DFT results

With r2SCAN, we obtain for Cs2Ag3FeO4 [Ibam, #72] a magnetic moment of 0.00 μB/atom.
With r2SCAN, we obtain for TaCo4Al5 [P4/mmm] (-0.5% biaxial strain in the (001) plane) a strain normal to the (001) plane of 0.417 %.